DFT results

| crystal | system | theory | remark | solute segregation energy, referenced to a substitutional site in bulk Rh (negative values favour segregation) [eV] |
|---|---|---|---|---|
| Ru segregated at the Σ7 (321)[-111] symmetric tilt grain boundary in fcc Rh | substituting for Rh 2.4 Å from the boundary plane, one solute atom per 0.81 nm² | r2SCAN | this method missed its lab check | 0.09 |